DFT results

| compound | theory | remark | result |
|---|---|---|---|
| isolated Ni_ad on Ag(111) (biaxial tension, ε = 1.5%) | transition-state theory on PBEsol with r2SCAN+rVV10's prefactor | not checked against measurements; only a scale, as the barrier is under 3 kT | site-to-site jump frequency per path along the easiest direction at 25 °C 1e+11 s⁻¹; site-to-site jump frequency per path along the easiest direction at 100 °C 1.9e+11 s⁻¹; site-to-site jump frequency per path along the easiest direction at 250 °C 3.8e+11 s⁻¹; site-to-site jump frequency per path along the easiest direction at 400 °C 5.5e+11 s⁻¹ |
| magnesium adatom on hafnium (0001) | transition-state theory on r2SCAN+rVV10 with PBEsol's prefactor | this method missed its lab check on barriers; the slab's magnetism may be an artefact | site-to-site jump frequency per path along the easiest direction at 25 °C 8.3e+09 s⁻¹; site-to-site jump frequency per path along the easiest direction at 100 °C 2.7e+10 s⁻¹; site-to-site jump frequency per path along the easiest direction at 250 °C 1e+11 s⁻¹ |